Computed values

[DFT-r2SCAN] Y6P3TeS2 (space group C2/m): permittivity at 633 nm (ε1) = 2.4, permittivity at 633 nm (ε2) = 1.7
[DFT-r2SCAN] Sc6SnAs2Se3 (space group No. 12): permittivity at 633 nm (ε1) = 4.6, permittivity at 633 nm (ε2) = 11
[r2SCAN+rVV10] YTe (space group No. 194): permittivity at 633 nm (ε1) = -5.2, permittivity at 633 nm (ε2) = 5.4
[DFT-r2SCAN] WMo9 (space group P4/mmm): permittivity at 633 nm (ε1) = 3.7, permittivity at 633 nm (ε2) = 31
[DFT-r2SCAN] Sr2Al7Si (space group No. 115): permittivity at 633 nm (ε1) = 3.6, permittivity at 633 nm (ε2) = 31
[DFT-r2SCAN] ordered In0.25Ga0.75 (space group No. 63): permittivity at 633 nm (ε1) = -51, permittivity at 633 nm (ε2) = 32
[DFT-r2SCAN] Nb2CoAl3 (space group No. 194): permittivity at 633 nm (ε1) = 2.9, permittivity at 633 nm (ε2) = 23
[r2SCAN+rVV10] ordered HgTe0.5Se0.5 (space group No. 115): permittivity at 633 nm (ε1) = 9.2, permittivity at 633 nm (ε2) = 9.6